{"compound": "tetragonal Sr₃Hf₂S₇", "space_group": "I4/mmm", "system": "constrained to the Ba₃Hf₂S₇ lattice", "method": "r²SCANh", "theoretical band gap [eV]": 1.54}
{"compound": "monoclinic Cs₂NbBr₆", "space_group": "C2/m", "method": "PBEsol+DMFT", "theoretical band gap [eV]": 0.00}
{"compound": "rhombohedral Sc₆TeO₁₂", "space_group": "R-3", "system": "pressurized to 4 GPa", "method": "TM", "theoretical band gap [eV]": 4.17}
{"compound": "monoclinic Cs₂HfF₄Cl₂", "space_group": "C2/m", "method": "r²SCAN", "theoretical band gap [eV]": 6.42}
{"compound": "orthorhombic TaPtSi", "space_group": "Cmcm", "method": "GGA-PBEsol", "theoretical band gap [eV]": 0.00}
{"compound": "PtSe2", "space_group": "P63/mmc", "method": "HSE", "theoretical band gap [eV]": 0.00, "measured": "PtSe2 (1T, P-3m1): band gap = 0.62 eV (film, bilayer, scanning tunneling spectroscopy)"}
{"compound": "monoclinic Pd₂SeS₃", "space_group": "P2₁", "system": "biaxially strained by -2.4% in the (001) plane", "method": "M06-SX", "theoretical band gap [eV]": 1.69}
{"compound": "tetragonal LaMn₂Sn₂", "space_group": "I4/mmm", "method": "r²SCAN", "remark": "not the ground state", "theoretical band gap [eV]": 0.00}
{"compound": "monoclinic C₄H₄N₈", "space_group": "P2₁/c", "method": "HSE06+D3(BJ)", "theoretical band gap [eV]": 3.45}
{"compound": "tetragonal TaCoNiGa", "space_group": "P4₂/mmc", "method": "r²SCAN", "theoretical band gap [eV]": 0.00}
{"compound": "monoclinic Cs₂InSb", "space_group": "P2₁/m", "system": "+0.5% uniaxial strain parallel to [010]", "method": "RS-DDH", "theoretical band gap [eV]": 0.95}
{"compound": "orthorhombic GeSiC", "space_group": "Ima2", "system": "pressurized to 1.5 GPa", "method": "DFT-LDA", "theoretical band gap [eV]": 0.00}
{"compound": "MgIn2SnAs4", "space_group": "Aem2", "method": "SCAN", "theoretical band gap [eV]": 0.20}
{"compound": "triclinic C₁₄H₁₂O₈S₄", "space_group": "P-1", "system": "+2.4% uniaxial strain parallel to [100]", "method": "HSE06+D3(BJ)", "theoretical band gap [eV]": 1.67}
{"compound": "NaScO2", "space_group": "R-3m", "method": "HSE", "theoretical band gap [eV]": 3.33}
{"compound": "tetragonal Gd₃ZrO", "space_group": "P-4m2", "method": "HSEsol", "theoretical band gap [eV]": 0.00}